Formula; Space group; Theory; Remark; Enthalpy of mixing ΔH_mix from the P-6m2 end members MnFe6Ga and MnNi6Ga [meV per atom]
orthorhombic MnFe2Ni4Ga; Amm2, #38; rev-vdW-DF2; doubtful: it includes the strain energy of another functional's geometry; 47.74
orthorhombic MnFeNi5Ga; Amm2, #38; DFT-LDA; doubtful: it includes the strain energy of another functional's geometry; 38.90